Zn3In2Te6 [P3m1], germanium atom occupying an indium lattice site (4-fold site), sublattice concentration 1/6 by DFT (PBEsol) (remark: doubtful: the moment doesn't fit the electron count, so bands are partly filled on this k-mesh) => total magnetic moment per cell 0.555 Bohr magnetons, highest spin magnetic moment among all atomic sites 0.070 Bohr magnetons